Calculated properties

| Formula | Case | Theory | Remark | Result |
|---|---|---|---|---|
| Pca2_1 Hf0.5Zr0.5O2(111) ferroelectric capacitor with Pt(111) electrodes under short-circuit boundary conditions | 6 cation planes thick, ordered alloy, fcc Pt strained to fit the film, abrupt single-domain model, polarization counted from cubic fluorite, with 1 O added for each outermost cation at its top interface, polarized toward the top interface | LDA on r2SCAN+rVV10 geometries | not checked against measurements; an electrode reconstructed | Ez in the film (+z along the out-of-plane polarization) 4.4 MV/cm |
| perovskite SrZrO3 with 1 Zn substituting for Zr and 1 O vacancy per 8 formula units | most favorable arrangement found, cell and ions relaxed, space group P1, pseudo-cubic axes with a ≤ b ≤ c, monodomain fixed-strain response at 0 K | GGA-PBEsol | the same calculation in r2SCAN+rVV10 missed its lab check; the cell is polar, so this may be a frozen ferroelectric's response | average static dielectric constant 31.6; static dielectric tensor component εaa 34.8; static dielectric constant along b 30.4; static permittivity parallel to the c axis 29.7 |
| In-Ga-O in the amorphous phase (In:Ga at. ratio 1:5) | O atom (bonded to 1 In and 2 Ga; 3.67 Å from the defect) at interstitial H (charge +1; as a hydroxyl; nearest metals Ga at 2.3 Å, Ga at 2.5 Å, Ga at 2.6 Å, Ga at 2.7 Å and Ga at 2.9 Å) | HSE06 on r2SCAN geometries | such values missed their lab check; a learned potential made the glass; the sign means little, as η is near 1 | ¹⁷O quadrupolar coupling constant C_Q 5.88 MHz |
| Si4O5N2/Si(001) interface | Si atom (bonded to 1 H at 1.49 Å, 1 O at 1.63 Å and 2 Si at 2.32 to 2.36 Å; bonded to the added H; 1.1 Å into the Si from the interface) at a regular Si-Si bond with added 2 H (charge 0; 1.0 Å into the Si from the interface) in a stack | r2SCAN ΔSCF on HSE06 geometries | atoms' shifts narrowly missed their lab check; one small model of the interface; a bond of the stack has broken; the frozen core made Si's shifts 12% too large in test molecules | change in the same atom's Si 2p binding energy on introducing the defect 0.00 eV |